Calculated properties

With r2SCAN+U, we obtain for monoclinic NaCu(SO₄)F (C2/c) a spin-spiral energy gain over the lowest collinear state of 0.0 meV per magnetic atom, a deviation from collinearity of the nearest mutually rotated spins in the spin spiral of 0.00 deg and a spin-spiral rotation angle per unit length of 0 ° per nm.
Calculations on monoclinic copper manganese oxide CuMn₂O₅ (C2/c) with r2SCAN+U+rVV10 yield a spin-spiral energy gain over the lowest collinear state of 0.0 meV per magnetic atom, a proportion of the spin-twist energy penalty cancelled by competing interactions of 5 %, a deviation from collinearity of the nearest mutually rotated spins in the spin spiral of 0.00 deg and a spin-spiral rotation angle per unit length of 0 ° per nm.
With r2SCAN+U, we obtain for orthorhombic terbium manganite a spin-spiral energy gain over the lowest collinear state of 0.0 meV per magnetic atom, a proportion of the spin-twist energy penalty cancelled by competing interactions of 35 %, a deviation from collinearity of the nearest mutually rotated spins in the spin spiral of 0.00 deg and a spin-spiral rotation angle per unit length of 0 ° per nm.
With r2SCAN+U, we obtain for inverse trirutile Cr2WO6 (P42/mnm) a spin-spiral energy gain over the lowest collinear state of 0.0 meV per magnetic atom, a proportion of the spin-twist energy penalty cancelled by competing interactions of 15 %, a deviation from collinearity of the nearest mutually rotated spins in the spin spiral of 0.00 deg and a spin-spiral rotation angle per unit length of 0 ° per nm.
With r²SCAN, we obtain for tetragonal Mn-Al compound MnAl₃ (I4/mmm) a spin-spiral energy gain over the lowest collinear state of 0.0 meV per magnetic atom, a proportion of the spin-twist energy penalty cancelled by competing interactions of 60 %, a deviation from collinearity of the nearest mutually rotated spins in the spin spiral of 0.00 deg and a spin-spiral rotation angle per unit length of 0 ° per nm.